First-principles data

1. GaP, O_P–S_P pair, charge state +1, total spin 1/2, point group approx. Cs: PBEsol on HSE06 geometries (remark: this charge is never the stable one) N↑ − N↓ summed over all Ga atoms 0.54 electrons, N↑ − N↓ summed over all O atoms 0.10 electrons, N↑ − N↓ summed over all P atoms 0.30 electrons, N↑ − N↓ summed over all S atoms 0.05 electrons